{"compound": "ScCuIn2", "space_group": "Cmcm", "system": "gap: HSE06, wavelength: 365, period: 100, width: 30, height: 150", "method": "PBEsol, with independent particles", "real part of the film's complex refractive index at 365 nm": 2.58, "imaginary part of the film's refractive index at 365 nm": 3.38}
{"compound": "Ni37O40", "space_group": "I4/mmm", "system": "gap: HSE06, wavelength: 365, period: 100, width: 30, height: 150", "method": "r²SCAN+U with the gap of HSE06, with independent particles", "real part of the film's complex refractive index at 365 nm": 2.62, "imaginary part of the film's refractive index at 365 nm": 0.41}
{"compound": "wolframite-type manganese molybdate", "system": "gap: HSE06, wavelength: 365, period: 100, width: 30, height: 150", "method": "r²SCAN+U with the gap of HSE06, with independent particles", "real part of the film's complex refractive index at 365 nm": 2.81, "imaginary part of the film's refractive index at 365 nm": 0.92}
{"compound": "AuHf", "space_group": "P4/nmm", "system": "gap: HSE06, wavelength: 365, period: 100, width: 30, height: 150", "method": "PBEsol, with independent particles", "real part of the film's complex refractive index at 365 nm": 2.33, "imaginary part of the film's refractive index at 365 nm": 2.95}
{"compound": "V3MoO6", "space_group": "R3", "system": "gap: own, wavelength: 365, period: 100, width: 30, height: 150", "method": "r²SCAN+U, with independent particles", "real part of the film's complex refractive index at 365 nm": 2.65, "imaginary part of the film's refractive index at 365 nm": 0.50}
{"compound": "V2F7", "space_group": "Pbcn", "system": "gap: HSE06, wavelength: 365, period: 100, width: 30, height: 150", "method": "r²SCAN, with independent particles", "real part of the film's complex refractive index at 365 nm": 1.73, "imaginary part of the film's refractive index at 365 nm": 0.09}
{"compound": "YIr2P", "space_group": "I41/amd", "system": "gap: HSE06, wavelength: 365, period: 100, width: 30, height: 150", "method": "PBEsol, with independent particles", "real part of the film's complex refractive index at 365 nm": 2.62, "imaginary part of the film's refractive index at 365 nm": 2.38}
{"compound": "AlMn6Si", "space_group": "C2/m", "system": "gap: HSE06, wavelength: 365, period: 100, width: 30, height: 150", "method": "r²SCAN, with independent particles", "real part of the film's complex refractive index at 365 nm": 2.43, "imaginary part of the film's refractive index at 365 nm": 2.69}
{"compound": "TlEr3", "space_group": "Pnma", "system": "gap: HSE06, wavelength: 365, period: 100, width: 30, height: 150", "method": "r²SCAN, with independent particles", "real part of the film's complex refractive index at 365 nm": 1.89, "imaginary part of the film's refractive index at 365 nm": 1.81}
{"compound": "CuPdO2", "space_group": "Pmna", "system": "gap: own, wavelength: 365, period: 100, width: 30, height: 150", "method": "r²SCAN, with independent particles", "real part of the film's complex refractive index at 365 nm": 2.45, "imaginary part of the film's refractive index at 365 nm": 1.46}
{"compound": "TlNi3O6", "space_group": "Cmcm", "system": "gap: own, wavelength: 365, period: 100, width: 30, height: 150", "method": "r²SCAN, with independent particles", "real part of the film's complex refractive index at 365 nm": 2.37, "imaginary part of the film's refractive index at 365 nm": 1.69}
{"compound": "IrMnO4", "space_group": "I41md", "system": "gap: own, wavelength: 365, period: 100, width: 30, height: 150", "method": "r²SCAN, with independent particles", "real part of the film's complex refractive index at 365 nm": 2.53, "imaginary part of the film's refractive index at 365 nm": 1.16}
{"compound": "NiFeAs4", "space_group": "P21/c", "system": "gap: HSE06, wavelength: 365, period: 100, width: 30, height: 150", "method": "r²SCAN, with independent particles", "real part of the film's complex refractive index at 365 nm": 3.42, "imaginary part of the film's refractive index at 365 nm": 3.25}